First-principles data

compound & symmetry & case & method & energy in LDA above the mixture of its competing phases [meV per atom] \\
\hline
Hf5Ga2N3 & R-3m, #166 & compare: mixture & LDA against the same mixture relaxed again & 22 \\
ScBC & P63/mmc, #194 & compare: mixture & LDA against the same mixture relaxed again & -67 \\
Na3BP2 & P21/c, #14 & compare: mixture & LDA against the same mixture relaxed again & 103 \\